| Formula | Case | Method | Remark | Initial-state O 1s binding-energy shift (relative to its element's mean in the defect-free film) [eV] | Initial-state O 1s binding-energy shift (relative to the same atom without the defect) [eV] |
|---|---|---|---|---|---|
| a-GaZnO (Ga:Zn = 5:1) | O atom (bonded to 2 Ga and 1 Zn; 3.24 Å from the defect) at interstitial H (charge -1; as a hydroxyl; nearest metals Ga at 2.4 Å, Zn at 2.5 Å, Zn at 2.5 Å, Ga at 2.6 Å and Ga at 2.7 Å) | DFT (r2SCAN) | not checked against measurements; a learned potential made the glass; metals trap two of the electrons; includes a lasting rearrangement of the glass; without the cell's charged background, about 0.2 eV higher per unit of positive charge; with the core hole its sign may differ | -0.26 | 0.20 |
| a-In–Ga–Zn–O with cation ratio In:Ga:Zn = 4:1:1 | O atom (bonded to 1 In, 1 Ga and 2 Zn; 3.61 Å from the defect) at an O vacancy holding one H (charge -1; as H on metal; the missing O was bonded to 2 In, 1 Ga and 1 Zn; nearest metals In at 1.7 Å, Ga at 1.8 Å, Zn at 2.3 Å, In at 2.5 Å and Zn at 3.8 Å) | DFT (r2SCAN) | not checked against measurements; a learned potential made the glass; metals trap two of the electrons, and in HSE06 such forms are almost never as stable as charge +1; without the cell's charged background, about 0.2 eV higher per unit of positive charge; with the core hole its sign may differ | 0.01 | 0.09 |
| amorphous In-Ga-Zn oxide (In:Ga:Zn = 1:2:1) | O atom (bonded to 2 Ga and 1 Zn; 3.04 Å from the defect) at interstitial H (charge -1; as H on metal; nearest metals Ga at 1.6 Å, In at 2.1 Å, Zn at 2.9 Å, Zn at 3.4 Å and Zn at 3.4 Å) | DFT (r2SCAN) | not checked against measurements; a learned potential made the glass; usually not the lowest form at this charge; includes a lasting rearrangement of the glass; without the cell's charged background, about 0.2 eV higher per unit of positive charge; with the core hole its sign may differ | 0.05 | -0.08 |
| a-In–Ga–Zn–O with cation ratio In:Ga:Zn = 2:1:2 | O atom (bonded to 1 In and 2 Ga; 3.02 Å from the defect) at an O vacancy (charge +2; the missing O was bonded to 2 In, 1 Ga and 1 Zn; nearest metals Zn at 2.0 Å, Ga at 2.5 Å, In at 2.6 Å, In at 2.7 Å and Ga at 2.8 Å) | DFT (r2SCAN) | not checked against measurements; a learned potential made the glass; without the cell's charged background, about 0.2 eV higher per unit of positive charge; with the core hole its sign may differ | 0.33 | 0.09 |
| a-InZnO (In:Zn = 5:1) | O atom (bonded to 3 In and 2 Zn; 3.97 Å from the defect) at two interstitial H from a split H2 (charge 0; as one H on metal and a hydroxyl; the metals nearest to either H are In at 1.8 Å, Zn at 2.3 Å, In at 2.6 Å, In at 2.8 Å and In at 3.2 Å) | DFT (r2SCAN) | not checked against measurements; a learned potential made the glass; with the core hole its sign may differ | 0.12 | 0.00 |
| a-InZnO (In:Zn = 2:1) | O atom (bonded to 1 In and 3 Zn; 3.88 Å from the defect) at interstitial H (charge -1; as a hydroxyl; nearest metals Zn at 2.4 Å, Zn at 2.6 Å, In at 2.7 Å, In at 2.8 Å and In at 2.8 Å) | DFT (r2SCAN) | not checked against measurements; a learned potential made the glass; it may ionize in a larger cell; metals trap two of the electrons, and in HSE06 such forms are almost never as stable as charge +1; without the cell's charged background, about 0.2 eV higher per unit of positive charge; with the core hole its sign may differ | -0.22 | 0.12 |
| a-GaZnO (Ga:Zn = 1:5) | O atom (bonded to 4 Zn; 2.10 Å from the defect) at interstitial H (charge -1; as a hydroxyl; nearest metals Zn at 2.4 Å, Zn at 2.5 Å, Zn at 2.6 Å, Zn at 2.6 Å and Zn at 2.8 Å) | DFT (r2SCAN) | not checked against measurements; a learned potential made the glass; it may ionize in a larger cell; metals trap two of the electrons, and in HSE06 such forms are almost never as stable as charge +1; includes a lasting rearrangement of the glass; without the cell's charged background, about 0.2 eV higher per unit of positive charge; with the core hole its sign may differ | 0.13 | 0.17 |
| a-In–Ga–Zn–O with cation ratio In:Ga:Zn = 1:4:1 | O atom (bonded to 1 In, 1 Ga and 1 Zn; 3.51 Å from the defect) at an O vacancy (charge +2; the missing O was bonded to 2 Ga and 1 Zn; nearest metals Ga at 2.0 Å, Ga at 2.3 Å, Ga at 2.6 Å, Zn at 2.7 Å and In at 3.4 Å) | DFT (r2SCAN) | not checked against measurements; a learned potential made the glass; includes a lasting rearrangement of the glass; without the cell's charged background, about 0.2 eV higher per unit of positive charge; with the core hole its sign may differ | -0.30 | 0.12 |
| amorphous Ga-Zn oxide (Ga:Zn = 1:2) | O atom (bonded to 2 Ga and 1 Zn; 2.37 Å from the defect) at an O vacancy (charge +2; the missing O was bonded to 4 Zn; nearest metals Zn at 2.2 Å, Zn at 2.6 Å, Zn at 2.8 Å, Ga at 3.1 Å and Zn at 3.3 Å) | DFT (r2SCAN) | not checked against measurements; a learned potential made the glass; includes a lasting rearrangement of the glass; without the cell's charged background, about 0.2 eV higher per unit of positive charge; with the core hole its sign may differ | 0.51 | -0.02 |
| amorphous In-Ga-Zn oxide (In:Ga:Zn = 1:1:4) | O atom (bonded to 2 In and 2 Zn; 3.36 Å from the defect) at an O vacancy (charge +2; the missing O was bonded to 1 In and 2 Zn; nearest metals Zn at 1.9 Å, Zn at 2.2 Å, Zn at 2.6 Å, In at 3.0 Å and In at 3.4 Å) | DFT (r2SCAN) | not checked against measurements; a learned potential made the glass; without the cell's charged background, about 0.2 eV higher per unit of positive charge; with the core hole its sign may differ | 0.35 | -0.08 |
| a-InGaO (In:Ga = 1:1) | O atom (bonded to 2 In and 1 Ga; 3.24 Å from the defect) (the lower in shift of 2 such) at an O vacancy (charge +2; the missing O was bonded to 1 In and 2 Ga; nearest metals In at 2.4 Å, Ga at 2.9 Å, In at 3.3 Å, Ga at 3.4 Å and Ga at 3.5 Å) | DFT (r2SCAN) | not checked against measurements; a learned potential made the glass; includes a lasting rearrangement of the glass; without the cell's charged background, about 0.2 eV higher per unit of positive charge; with the core hole its sign may differ | 0.10 | 0.23 |
| a-InGaZnO₄ cooled at a rate of 3 × 10¹² K/s | O atom (bonded to 2 In, 1 Ga and 1 Zn; to 1 In, 1 Ga and 1 Zn without the defect; 3.32 Å from the defect) at an O vacancy with one H 3.6 Å away (charge -1; as H on metal; the missing O was bonded to 2 In and 1 Zn; the metals nearest to the vacant site are Zn at 1.4 Å, Ga at 1.5 Å, In at 2.4 Å, Zn at 2.9 Å and Zn at 3.5 Å) | DFT (r2SCAN) | not checked against measurements; a learned potential made the glass; metals trap two of the electrons, and in HSE06 such forms are almost never as stable as charge +1; without the cell's charged background, about 0.2 eV higher per unit of positive charge; with the core hole its sign may differ | 0.41 | 0.00 |